Calculated properties

compound & space group & system & method & largest displacement of a host atom [Å] \\
\hline
lutetium dihydride (LuH$_2$) & I4/mmm & neutral native H interstitial (H$_{\mathrm{i}}$), biaxially strained by -2% in the (001) plane, cell of 24 atoms & PBEsol & 0.046 \\